Simulation summary

## SiO2(101) (α-cristobalite, single SiOH: 4.9 nm⁻²), Zn atom (in CH3O3Zn; bonded to 2 O, and to 2 O of the surface) of the adsorbed product of the step O-ZnMe* + O3 → O-Zn(OOOMe)* (earlier: ZnMe2 binds at O-H and loses Me as CH4), adsorbed at a surface density of 0.61 × 10¹⁴ per cm²
PBEsol ΔSCF on r²SCAN+rVV10 geometries results
remark: its lab check passed, but had no case like this; its calibration, in a metal, may not carry over; the product may have lower forms
Zn 2p3/2 binding energy (referenced to the vacuum level of the adsorbate-free surface, calibrated to one measured line): 1028.10 eV

## hydroxylated w-ZnO(0001) with a bridging OH coverage of 5.6 nm⁻², surface Zn atom (bonded to 3 O, and to N of the adsorbate; 1.3 Å below the adsorbate-free surface's top heavy atom) beside intact adsorbed trisilylamine, adsorbed at a surface density of 0.92 × 10¹⁴ per cm²
PBEsol ΔSCF on r²SCAN+rVV10 geometries results
remark: its lab check passed, but had no case like this; the slab has an unscreened polarization field; the slab's own field lowers the top's lines by roughly 0.2 eV against the substrate's; its calibration, in a metal, may not carry over; at best metastable, as a reacted form is lower; a bond of the surface opens
Zn 2p3/2 binding energy (referenced to the vacuum level of the adsorbate-free surface, calibrated to one measured line): 1024.48 eV

## bare zinc-blende ZnS(110), surface Zn atom (bonded to 3 S, and to N of the adsorbate; level with the adsorbate-free surface's top heavy atom) beside intact adsorbed SiMe3(NMe2), coverage 0.82 per nm²
HSE06 ΔSCF on r²SCAN+rVV10 geometries results
remark: its lab check passed, but had no case like this; its calibration, in a metal, may not carry over
Zn 2p3/2 binding energy (referenced to the vacuum level of the adsorbate-free surface, calibrated to one measured line): 1027.13 eV